First-principles data

According to r2SCAN (VASP, on a learned potential's structure), C hopping along C(for Si²⁺)-C(for O)-C(for Si³⁺) at a Si(111)/SiO2 interface, model A (across 38: Si-O-Si 154°) has an energy difference for the hop (final minus initial) of -0.000800 eV and a migration energy of 3.21 eV.
At the PET-MAD (a learned potential) level, the B hop Si²⁺ → Si³⁺ → O in model B of the Si(001)–SiO₂ interface (entry 6, Si–Si distance 2.32 Å, Si–O–Si angle 137°) shows an energy difference for the hop (final minus initial) of -0.590 eV and a migration energy of 0.721 eV.